[ωB97M-V/SMD//B3LYP-D4 with no outer waters] aqueous [Al(C2H6O2)(H2O)5]³⁺, octahedral, singlet, ligand bound by 1 alcohol OH, protonated at alcohol O and coordinated alcohol O; ligand, in any protonation state: ethylene glycol: Al IAO atomic charge = 1.57 e, intrinsic atomic orbital charge on the ethylene glycol ligand = 0.36 e, average H2O ligand charge (IAO) = 0.21 e, net atomic charge of the most positive H from IAO population analysis = 0.461 e
[ωB97M-V/SMD//B3LYP-D4 with no outer waters] aqueous-phase [AlCl(H2O)5]2+, S = 0 state in an octahedral environment: Al IAO atomic charge = 1.41 e, chlorine ligand partial charge from intrinsic atomic orbital analysis = -0.52 e, average H2O ligand charge (IAO) = 0.22 e, net atomic charge of the most positive H from IAO population analysis = 0.459 e
[ωB97M-V/SMD//B3LYP-D4 with no outer waters] aqueous-phase [Al(C3H7NO2)(OH)(H2O)4]2+, octahedral, singlet, ligand bound by 1 carboxyl O, protonated at amine N; ligand, in any protonation state: L-alaninate: Al IAO atomic charge = 1.50 e, intrinsic atomic orbital charge on the L-alaninate ligand = 0.38 e, average H2O ligand charge (IAO) = 0.19 e, IAO charge on the hydroxide ligand = -0.62 e, net atomic charge of the most positive H from IAO population analysis = 0.449 e
[ωB97M-V/SMD//B3LYP-D4 with no outer waters] aqueous-phase [Al(NCS)(H2O)5]2+, octahedral, singlet, ligand bound by 1 N; ligand, in any protonation state: thiocyanate: Al IAO atomic charge = 1.52 e, net charge on the NCS ligand from IAO population analysis = -0.65 e, average H2O ligand charge (IAO) = 0.23 e, net atomic charge of the most positive H from IAO population analysis = 0.459 e
[ωB97M-V/SMD//B3LYP-D4 with no outer waters] aqueous [Al(C2H3O2)2(H2O)4]⁺, octahedral, singlet, ligand bound by 2 carboxyl O; ligand, in any protonation state: acetate: Al IAO atomic charge = 1.49 e, mean intrinsic atomic orbital charge per acetate ligand = -0.57 e, average H2O ligand charge (IAO) = 0.16 e, net atomic charge of the most positive H from IAO population analysis = 0.450 e
[ωB97M-V/SMD//B3LYP-D4 with no outer waters] aqueous [AlF3(H2O)3] complex, S = 0 state in an octahedral environment: Al IAO atomic charge = 1.55 e, average IAO charge per F ligand = -0.70 e, average H2O ligand charge (IAO) = 0.19 e, net atomic charge of the most positive H from IAO population analysis = 0.443 e
[ωB97M-V/SMD//B3LYP-D4 with no outer waters] [Al(C6H4O2)(H2O)4]+ in aqueous media, octahedral, singlet, ligand bound by 2 phenolic O; ligand, in any protonation state: catecholate: Al IAO atomic charge = 1.50 e, intrinsic atomic orbital charge on the catecholate ligand = -1.34 e, average H2O ligand charge (IAO) = 0.21 e, net atomic charge of the most positive H from IAO population analysis = 0.454 e
[ωB97M-V/SMD//B3LYP-D4 with no outer waters] aqueous [Al(C2H3O2)(OH)(H2O)4]⁺, octahedral, singlet, ligand bound by 1 carboxyl O; ligand, in any protonation state: acetate: Al IAO atomic charge = 1.49 e, intrinsic atomic orbital charge on the acetate ligand = -0.58 e, average H2O ligand charge (IAO) = 0.18 e, IAO charge on the hydroxide ligand = -0.62 e, net atomic charge of the most positive H from IAO population analysis = 0.446 e
[ωB97M-V/SMD//B3LYP-D4 with no outer waters] aqueous [Al(C2O4)(H2O)4]⁺, octahedral, singlet, ligand bound by 2 carboxyl O; ligand, in any protonation state: oxalate: Al IAO atomic charge = 1.54 e, intrinsic atomic orbital charge on the oxalate ligand = -1.43 e, average H2O ligand charge (IAO) = 0.22 e, net atomic charge of the most positive H from IAO population analysis = 0.460 e
[ωB97M-V/SMD//B3LYP-D4 with no outer waters] aqueous [Al(C2F3O2)(H2O)5]²⁺, octahedral, singlet, ligand bound by 1 carboxyl O; ligand, in any protonation state: trifluoroacetate: Al IAO atomic charge = 1.55 e, intrinsic atomic orbital charge on the trifluoroacetate ligand = -0.63 e, average H2O ligand charge (IAO) = 0.22 e, net atomic charge of the most positive H from IAO population analysis = 0.461 e
[ωB97M-V/SMD//B3LYP-D4 with no outer waters] aqueous-phase [Al(C5H7O2)(H2O)4]2+, octahedral, singlet, ligand bound by 2 carbonyl O; ligand, in any protonation state: acetylacetonate: Al IAO atomic charge = 1.52 e, intrinsic atomic orbital charge on the acetylacetonate ligand = -0.40 e, average H2O ligand charge (IAO) = 0.22 e, net atomic charge of the most positive H from IAO population analysis = 0.457 e
[ωB97M-V/SMD//B3LYP-D4 with no outer waters] aqueous [Al(HO2)3(H2O)3] complex, octahedral, singlet, ligand bound by 3 O, protonated at O ×3; ligand, in any protonation state: peroxide: Al IAO atomic charge = 1.42 e, mean q_IAO per HO2 ligand = -0.64 e, average H2O ligand charge (IAO) = 0.16 e, net atomic charge of the most positive H from IAO population analysis = 0.441 e